DFT results

| formula | system | method | remark | ω_harm [cm^-1] | harmonic vibrational frequency upon H-to-D isotopic substitution [cm^-1] |
|---|---|---|---|---|---|
| Si(110) covered with hydrogen except at the reacting site | band of the bend of H bonded to Ge and Si (mixed with the bend of SiH bonded to three Si; the lower in wavenumber of 2 such; one mode per cell) at the reacting site after the step GeH3* → GeH* + H2(g) (at two bonded surface atoms (Si-GeH3 and Si-H)), cell covering 1.3 square nanometres | r2SCAN+rVV10 | the product may have lower forms | 644 | 470 |